DFT results

Task: estimate the r2SCAN+rVV10//rev-vdW-DF2 result for the reaction Ta(N(CH3)2)3(NH2)* → Ta(N(CH3)2)2(NH2)* + N(CH3)2* on N-terminated ε-TaN(10-11) (remark: this method puts whole depositions too far uphill).
Answer: ΔE_rxn (species adsorbed separately) -0.44 eV

Task: estimate the r2SCAN+rVV10 result for Hf(MeCp)2Me(OMe) adsorbed on TiN(111), with a full layer of NH in the places of the next N (intact molecule, surface coverage 0.68 nm^-2) (remark: an idealized termination).
Answer: surface distortion energy 0.05 eV, energy cost of distorting the adsorbate from its free geometry to its adsorbed geometry 0.05 eV, adsorbate-surface interaction energy E_int at the adsorbed geometry -0.96 eV and nonlocal dispersion contribution to the adsorption energy -0.71 eV

Task: estimate the RPBE result for the Cu vacancy on Al-terminated D513 Cu2Al3(0001) (most stable of the surface-atom displacements tried in the original surface cell) (remark: the same calculation in r2SCAN missed its lab check on pure metals' adatoms; its lowest form is Al vacancy plus Al on Cu's site; a lower path may exist; this form of the face wouldn't be stable in equilibrium).
Answer: hopping barrier 1.35 eV, activation energy for diffusion (formation + migration), stoichiometric crystal at 300 °C 1.89 eV and saddle-point energy relative to the unreconstructed defect 1.05 eV

Q: What does harmonic transition-state theory on r2SCAN+rVV10//rev-vdW-DF2 give for the reaction SiClF* → SiF* + Cl* on Si-terminated tetragonal MoSi2(112) (remark: the same calculation in rev-vdW-DF2 missed its lab check on barriers; the surface itself rearranges)?
A: The lg(k_rev/s⁻¹) at 300 °C, site-normalised, unit coverages is 6.9.